DFT results

formula & symmetry & theory & remark & result \\
\hline
Sn$_{5}$Po$_{6}$ & C2/m & r2SCAN+rVV10 & - & nearest-neighbour bond length d(Sn–Po) 3.12 Å \\
CsRbSn2Bi2 & P3m1 & r2SCAN+rVV10 & - & effective mass of electrons 0.22 m0 \\
CaRu$_{2}$SiAs & I4mm & r²SCAN & metallic, and in good metals electrons carry most of the heat & Pugh's ratio B/G 1.69; longitudinal speed of sound 5.69 km/s; transverse acoustic velocity 3.27 km/s; average sound speed v$_{avg}$ 3.63 km/s; θ$_{D}$ 418 K; κ$_{min}$ 1.0 W/m-K \\
TiTe5 & Cm & r2SCAN+rVV10 shifted to the HSE06 gap & - & refractive index at 589 nm in a direction 4° from the a axis 3.46; n (E ∥ b, λ = 589 nm) 3.61; refractive index at 589 nm nearly normal to the ab plane 3.99 \\
ThRu$_{2}$GeSi & I4mm & r²SCAN & - & average net Bader charge per Th atom 1.89 e; average net Bader charge per Ru atom -0.90 e; average net Bader charge per Ge atom -0.33 e; average net Bader charge per Si atom 0.25 e \\
MnSeI & Pmmn & r2SCAN+rVV10 & - & absolute local spin moment on Mn including SOC 3.97 μ_B; net spin moment μ$_{S}$ from a spin-orbit calculation 4.01 μB per formula unit \\
Y-Ir-Bi compound YIrBi & F$\bar{4}$3m & r2SCAN+rVV10 & - & volume-normalized absorption cross section of a small nanosphere in water (400–700 nm) 13 μm²/μm³; volume-normalized absorption cross section of a small nanosphere in water (700–1350 nm) 12 μm²/μm³ \\
NbVMoRu & F-43m & r²SCAN & - & nearest-neighbour bond length d(Nb–Mo) 2.69 Å; nearest-neighbour bond length d(Nb–Ru) 2.69 Å; nearest-neighbour bond length d(V–Mo) 2.69 Å \\